1. hexagonal Re [No. 194], free-standing [10-10] NW (diameter 0.77 nm), 15 atoms/cell: r2SCAN meta-GGA (remark: this method missed its lab check on elements' work functions) electron work function 4.22 eV
2. gaseous GaMe(OEt), name: ethoxo(methyl)gallium: binary-encounter-Bethe (BEB) theory on G0W0 levels//ωB97X-D3(BJ) (remark: not checked against measurements) electron energy at the peak of the ionisation cross section 76 eV
3. Ga dangling bond (back-bonds to two As and one O) near Al2O3 on In0.5Ga0.5As(001) with a cation-terminated surface, 0.5 Å into the In0.5Ga0.5As from interface 2, the lower cation-terminated (001) face of In0.5Ga0.5As against Al2O3, total charge 0, reaction: Ga-F + H2O → Ga-OH + HF: HISS (remark: one path at one site in one model; an end point may not be fully relaxed; the path dips below its start; not checked against measurements) initial-state energy relative to the isolated neutral passivated site and gas-phase H2O 0.38 eV
4. amorphous In-Ga oxide (In:Ga = 2:1), O atom (bonded to 4 In at 2.08 to 2.22 Å), defect-free, quenched sample 6: HSE06 on r2SCAN geometries (remark: such values missed their lab check; a learned potential made the glass; the sign means little, as η is near 1) ¹⁷O quadrupolar coupling constant C_Q -1.89 MHz
5. Al vacancy in the interfacial region of pseudomorphic Al0.5Ga0.5N on GaN(0001), 1.6 Å deep on the Al0.5Ga0.5N side of interface 1 with Ga-polar (0001) GaN, 4 N neighbours: HSE06 hybrid DFT (remark: one site in one model; a broken-symmetry spin state) integrated spin density in charge state +1 0.00 Bohr magnetons, d(N–N), shortest across the vacancy in the +1 charge state 3.52 Å, largest atomic Hirshfeld spin population, on N, charge state +1 0.76 Bohr magnetons
6. O-deficient orthorhombic Pca2_1 ZrO2 with uncompensated vacancies on 1.56% of the O sites, (001) epilayer, biaxial strain ε∥ = +2%, cell contents Zr32O63: r2SCAN+rVV10 ECN(O) 3.4
7. the reaction Sc(N(CH3)2)3* → Sc(N(CH3)2)2* + N(CH3)2* on Al/Sc-terminated Al3Sc(111) precovered with 3.4 CH3CH(CH2)CH3 per nm², 2.03 nm² cell: rev-vdW-DF2 (remark: the saddle has no imaginary mode on a rigid slab) Sc-C bond length in the transition state (breaking bond) 2.98 Å, Bader charge on the adsorbate in the transition state (net) -0.45 e, ZPE correction to Ea,fwd 0.06 eV
8. surface-hydroxylated m-HfO2(-111) (2.3 OH_t and 2.3 OH_br per nm²), N atom (bonded to 2 C and Si, and to Hf of the surface) of intact adsorbed SiH2(NMe2)2, surface coverage 0.76 nm⁻²: r2SCAN on r2SCAN+rVV10 geometries (remark: a bond of the surface opens) initial-state Bader charge of N (no core hole) -1.51 e, atoms-in-molecules (AIM) charge on N with the core vacancy present and its charge counted -1.32 e, adsorbate's uptake of Bader electrons in response to core ionisation (overstates the charge transfer) 0.22
9. an NbOI2-type monolayer of NbOI2, at +4% strain along the metal-oxygen chain axis with the other axis held, relaxed from a polar start: r2SCAN meta-GGA (remark: the same calculation in r2SCAN+rVV10 missed its lab check) polar displacement of the metal atoms along the metal–oxygen chains 0.261 Å
10. gas-phase proton-transfer reaction SnCl2 + PH3 → Sn(PH2)Cl + HCl: transition-state theory with Eckart tunneling on PBE0-D3(BJ)//ωB97X-D3(BJ) (remark: the same calculation in ωB97M-V missed its lab check on rates) common logarithm of the high-pressure limiting rate coefficient in cm³ molecule⁻¹ s⁻¹ at 100 °C -22.3, common logarithm of the high-pressure limiting rate coefficient in cm³ molecule⁻¹ s⁻¹ at 200 °C -20.3, common logarithm of the high-pressure limiting rate coefficient in cm³ molecule⁻¹ s⁻¹ at 300 °C -19.0, common logarithm of the high-pressure limiting rate coefficient in cm³ molecule⁻¹ s⁻¹ at 400 °C -18.0
11. BN [F-43m], Si on B's site next to Si on B's site, charge +1, spin 1/2, about C2v symmetry, nucleus: N with 3 B at 1.57 Å and 1 Si at 1.73 Å, 1.73 Å from the atom with the most spin, mean of 2 alike: DD-PBE0 on HSE06 geometries ¹⁴N Fermi contact hyperfine constant 12.2 MHz, dipolar hyperfine coupling T of ¹⁴N (A∥ = A_iso + 2T) 0.38 MHz, CQ(¹⁴N) -0.74 MHz, spin density integrated over the atom's Voronoi cell 0.007 electrons
12. the aqueous equilibrium [Pb(H2PO4)(H2O)4]⁺ + H2PO4⁻ ⇌ [Pb(H2PO4)2(H2O)3] + H2O, ligand, in any protonation state: phosphate: ωB97M-V/SMD//B3LYP-D4 with 12 explicit outer waters (remark: this method missed its lab check; the method's mean absolute error on like measurements is 2.5 log units) decadic logarithm of the complexation constant at 25 °C 2.5, ΔrG⦵(25 °C) -14.4 kJ/mol
13. CH3CH2I(ads) → C2H5(ads) + I(ads) on the Pt(111) surface: harmonic transition-state theory on r2SCAN+rVV10//rev-vdW-DF2 (remark: the same calculation in rev-vdW-DF2 missed its lab check on barriers; further bonds break past the saddle) log10 of the rate constant of the forward reaction in s⁻¹ at 200 °C 11.1, log10 of the rate constant of the forward reaction in s⁻¹ at 300 °C 11.3, log10 of the rate constant of the forward reaction in s⁻¹ at 400 °C 11.5, lg(k_rev/s⁻¹) at 300 °C, site-normalised, unit coverages -0.7, log10 of the reaction probability per gas-surface collision at 300 °C 0.0
14. bare Si(111) reconstructed 2×2 with adatoms and rest atoms, N atom (bonded to 2 C and Si, and to Si of the surface) of intact adsorbed SiMe3(NMe2), surface coverage 0.65 nm⁻²: HSE06 ΔSCF on r2SCAN+rVV10 geometries (remark: not checked against measurements; the real surface's full reconstruction is left out) N 1s CLS (reference: N bonded to 2 C and 1 Si in gaseous TMSDMA) 1.73 eV
15. atomic N adlayer on the Al/Cu-terminated θ-CuAl2(101) surface, supercell area of 1.41 nm²: optB88-vdW//rev-vdW-DF2 (remark: not checked against measurements; the surface itself rearranges; may be far too high, as forms that rebuild the surface were set aside) adlayer formation energy per adsorbate at 10.7/nm², with gas-phase N2 as the reference state -1.16 eV, adlayer formation energy per adsorbate at 11.4/nm², with gas-phase N2 as the reference state -1.13 eV, adlayer formation energy per adsorbate at 12.1/nm², with gas-phase N2 as the reference state -1.13 eV
16. gas-phase dissociative electron attachment e⁻ + YCp2(SH) → YCp2⁻ + SH: B2GP-PLYP-D3(BJ)//ωB97X-D3(BJ) (remark: not checked against measurements) minimum energy thermochemically required for the reaction at 0 K 4.02 eV